1. hexagonal CaMgTeSe in No. 186: r²SCAN+rVV10 formation energy -1.64 eV/atom